Compound, Case, Theory, Remark, Binding energy per atom relative to isolated adatoms (positive = bound) [eV], "Single-atom removal energy, referenced to an isolated adatom on the surface [eV]", Energy per atom relative to the bulk metal [eV], Average energy per atom needed to remove all atoms of the cluster from the surface to vacuum as free atoms [eV]
"Zn_3/TiO2(110) (rutile, clean surface)", "lowest-energy isomer identified, without surface reaction", r²SCAN+rVV10, this method missed its lab check; depends on the slab's thickness; the flat form isn't level, 0.72, 1.14, 0.58, 1.11